Computed values

Calculations on a hexagonal InGaO3(10-10) slab (11.5 Å thick film) with DFT (PBEsol) yield a surface energy σ of 1.05 J/m2.